First-principles data

DFT (r2SCAN) run on one additional C atom incorporated in an amorphous Ru70Ta30 matrix, mean across models, saddle point controlling the easiest unbounded migration path (remark: a learned potential made the glass) finished: d_min(C–host) = 1.96 Å, number of host atoms coordinating C = 5.3
DFT (r2SCAN) run on one additional C atom incorporated in an amorphous Ru80P20 matrix, avg. over cells, site of lowest energy (remark: a learned potential made the glass) finished: d_min(C–host) = 2.00 Å, number of host atoms coordinating C = 6